Calculations on AgSb2AlTe5 (space group P3m1) with r²SCAN yield a density of states within about 0.4 eV of the Fermi level of 0.214 states/eV per atom.
Calculations on Si2CGe (space group P3m1) with r²SCAN yield a density of states within about 0.4 eV of the Fermi level of 0.127 states/eV per atom.
With GGA-PBEsol, we obtain for a palladium atom occupying a platinum lattice site in PtNiSi (space group F-43m) (1 in 8) a density of states within about 0.4 eV of the Fermi level of 0.443 states/eV per atom.
Calculations on a neutral missing lithium atom (10-fold site) in Li2ZnSi3 (space group Cm) (24-atom cell) with PBE+D3 yield a density of states within about 0.4 eV of the Fermi level of 0.161 states/eV per atom.